{"compound": "Ti5Mn4", "space_group": "I4/mmm", "method": "r2SCAN meta-GGA", "net magnetic moment [μB/atom]": 0.16}
{"compound": "Mn2WF7", "space_group": "C2", "method": "r2SCAN+U", "net magnetic moment [μB/atom]": 0.00}